Simulation summary

1. SrAg2Bi2 (space group P4/nmm), (100) surface, 4.7 Å film: HSE (remark: doubtful: it includes the strain energy of another functional's geometry) surface energy 0.5 J/m²
2. ZrI2Cl (space group Amm2), S substituting for I (site 2 of 3), 1 in 16: vdW-DF2 theoretical gap between filled and empty levels 0.000 eV
3. PtNi12Sb3 (space group P4/mmm), Zn substituting for Ni (site 5 of 5), 8.33% Zn: HSE density of states within about 0.4 eV of the Fermi level 0.533 states/eV per atom
4. SnGeSeTe (space group R3m): HISS mean electron effective mass 0.17 electron masses
5. TaWIr6 (space group P-6m2), neutral H interstitial, 24-atom cell: vdW-DF3-opt2 density of states within about 0.4 eV of the Fermi level 0.472 states/eV per atom
6. Na2CN2 (space group C2/m), (010) surface, 14.8 Å film: r2SCAN+rVV10 electron affinity 1.2 eV
7. CsNbP2O8 (space group C2/m), neutral P interstitial, 36-site supercell: LDA+U net spin moment of the cell 0.999 μB, largest spin moment on one atom 0.322 μB
8. Rb2RuCl5Br (space group I4mm), (100)-oriented surface, slab thickness = 14.1 Å: HSEsol (remark: doubtful) theoretical band gap 1.4 eV
9. Y3IrPd2Al3 (space group P31m), Au substituting for Pd, 1 out of 6: HSE (remark: doubtful: it includes the strain energy of another functional's geometry) substitution energy 0.4 eV
10. K4Na2AsBi (space group P-6m2), Se substituting for Bi, 1 out of 4: GGA-PBEsol substitution energy -1.1 eV
11. NbV5CoRh (space group Pmm2): PET-OMat-S (machine-learned potential) volume 14 Å³ per atom
12. Ta3B2 (space group P4/mbm), Sc substituting for Ta (12-fold site), 1 in 18: BLYP (remark: doubtful: it includes the strain energy of another functional's geometry) substitution energy 0.9 eV
13. mercuric oxide (space group C2/c), Ag substituting for Hg, 1 out of 18: rVV10 (remark: doubtful: it relaxed to a cell whose proportions differ from the given one's by over 8%) net spin moment of the cell 1 μB, largest spin moment on one atom 0.347 μB
14. V3Al (space group Cmmm), neutral vanadium vacancy defect (next to 4 Al and 10 V), 36-atom host supercell, Al-rich regime: GGA-PBEsol formation energy 2.3 eV
15. Mg2YAg (space group Cmcm), Hf substituting for Y, 1 out of 8: GGA-PBEsol substitution energy 1.5 eV
16. Hf2TiO6 (space group P42/mnm), (001) surface, 18.7 Å film: HSE theoretical smallest direct gap 4.107 eV
17. Pd3NiSi4 (space group Pm), Ge substituting for Si (site 2 of 4), 1 out of 16: r2SCAN+SOC density of states within about 0.4 eV of the Fermi level 0.281 states/eV per atom
18. ordered HfSe1.5Te0.5 (space group P3m1), neutral Te-on-Se antisite (site 6 of 6), vs. pure elements, 36 atoms/cell: rVV10 formation energy 0.9 eV
19. Nb2RuIr9 (space group P4/mmm), neutral Ru vacancy defect, 48-site supercell: r²SCAN mean outward shift of the defect site's first shell of neighbours 0.003 Å, largest shift of a host atom 0.071 Å
20. Hf3RuCu2 (space group P4/mmm), neutral Hf vacancy defect (next to 8 Cu), 24-site supercell: r²SCAN mean outward shift of the defect site's first shell of neighbours 0.089 Å, largest shift of a host atom 0.181 Å
21. In4Te2SeS (space group R3m), Sn substituting for In (site 1 of 4), 1 out of 16: r2SCAN+D3(BJ) substitution energy 1.3 eV
22. Ba2SeH2 (space group P-3m1), (10-11)-oriented surface, slab thickness = 10.4 Å: HISS ionization potential 3.7 eV
23. SnPb5SeTe5 (space group Pm): HSE mean distance from Te to its 6 nearest neighbours 3.243 Å
24. Nb4Pt (space group C2/m), (110)-oriented surface, slab thickness = 13.0 Å: GGA-PBEsol theoretical band gap 0.0 eV
25. Co2Ni3 (space group I4/mmm), (101)-oriented surface, slab thickness = 9.7 Å: r2SCAN+rVV10 work function 4.5 eV
26. Sr2NiCuSb2 (space group P-6m2), neutral Ni vacancy defect, vs. pure elements, 24 atoms/cell: DFT-LDA (remark: doubtful: it includes the strain energy of another functional's geometry) formation energy 0.1 eV
27. FeNi2GeO6 (space group R3), neutral Fe vacancy defect, vs. pure elements, 40 atoms/cell: MS1 (remark: doubtful: it includes the strain energy of another functional's geometry) formation energy 3.6 eV
28. Al3In2As2Sb3 (space group Cm): DFT-LDA (remark: doubtful: it includes the strain energy of another functional's geometry) formation energy -0.2 eV per atom
29. Co2NiPtB4 (space group Cm): r²SCAN volume 9 Å³ per atom
30. AgSn2Bi (space group Cmcm), (001) surface, 8.5 Å film: HSE (remark: doubtful: it includes the strain energy of another functional's geometry) surface energy 0.5 J/m²
31. MnPdS2 (space group R-3m), (11-20) surface, 9.3 Å film: N12 density of states within about 0.2 eV of the Fermi level 0.719 states/eV per atom, spin polarisation near the Fermi level -7.78 %, largest spin moment on one atom 3.324 μB
32. Zr4ZnSb (space group P4/mcc), (101)-oriented surface, slab thickness = 6.5 Å: SG4 work function 3.6 eV